Calculated properties

Crystal	Method	Remark	Through-plane migration barrier across the sheet from the landing site [eV]
one Au atom on free-standing graphene with a divacancy whose 4 rim atoms each carry one H	RPBE on r²SCAN+rVV10 geometries	not checked against measurements	2.38
isolated Pd atom on free-standing monolayer h-BN with a tetravacancy (one N and its 3 neighbours removed) whose 6 rim sites are occupied by O	r²SCAN+rVV10	not checked against measurements	0.05